With r2SCAN+SOC, we obtain for hexagonal YCu3B2 (P6/mmm) an average volume per atom of 11.9 Å³/atom.
Calculations on Cr3N2 (R-3m) with GGA-PBEsol yield a formation enthalpy of -0.63 eV/atom.
Calculations on CdZn4Se2Te3 (R3m) (-1% uniaxial strain along [1-100]) with PET-OMat-S (machine-learned potential) yield a lowest ω_opt(Γ) (< 0 if imaginary) of 20.39 cm^-1.
With HSE06, we obtain for SrSnP2O8 (P-3) a calculated VBM–CBM gap of 5.90 eV. Measurements on SrSnP2O8 (phase not stated) find an optical gap of 3.76 eV (UV absorption edge, UV-Vis absorption).
Calculations on SrPtCu (P-6m2) with vdW-DF-C09 yield a DOS within ~0.2 eV of EF of 0.358 states/eV per atom and a mean magnitude of the group velocity on the Fermi surface of 7.056 10⁵ m/s.
With PET-OMAD-S (machine-learned potential), we obtain for tetragonal MoSi (P4/nmm) an average volume per atom of 13.8 Å³/atom.
Calculations on orthorhombic W3Rh5 (Amm2) (at 1.5 gigapascals) with LDA yield a calculated VBM–CBM gap of 0.00 eV.
Calculations on Au9InSb2 (P-3m1) with SOGGA11 (remark: doubtful) yield a DOS within ~0.4 eV of EF of 0.317 states/eV per atom.
With GAM, we obtain for rhombohedral BaSrLaRuO6 (R3) (remark: not the ground state) a magnetic moment of 0.30 μB/atom.
With r²SCAN, we obtain for tetragonal RhCu2Al (P4/mmm) an average volume per atom of 12.5 Å³/atom.
Calculations on rhombohedral RbB2NbO6 (R-3) with r²SCAN (remark: without LO-TO splitting) yield a highest optical phonon frequency at Γ of 1220 cm^-1.
With GGA-PBEsol, we obtain for orthorhombic CuBiHfS4 (Imma) a Hill shear modulus of 32.18 GPa, a Hill Young's modulus EH of 84.62 GPa, a Hill-averaged Poisson ratio of 0.315, a polycrystalline longitudinal sound velocity of 4.307 km s⁻¹ and a speed of sound (shear waves, polycrystal) of 2.240 km s⁻¹.
With HSE06, we obtain for trigonal Ta2Nb2CN (P3m1) (+2% biaxial strain parallel to (0001)) an average volume per atom of 13.9 Å³/atom.
Calculations on monoclinic Sn2Bi2TeS4 (Cm) with LDA yield a formation enthalpy of -0.34 eV/atom.
With LAK, we obtain for Ba2TaVN6 (Amm2) (remark: doubtful: it includes the strain energy of another functional's geometry) a mixing energy relative to BaVN3 and BaTaN3 in the Cmcm structure of 12.50 meV/atom.
Calculations on tetragonal MgCdPt2In2 (P-4m2) (-1% biaxial strain parallel to (001)) with HSE06 yield a DOS within ~0.2 eV of EF of 0.424 states/eV per atom and an average in-plane stress (tensile positive) of -0.198 GPa.